formula; symmetry; method; volume [Å^3/atom]
Co3Ni2Al5; P4/mmm; PET-OMat-S (machine-learned potential); 11.8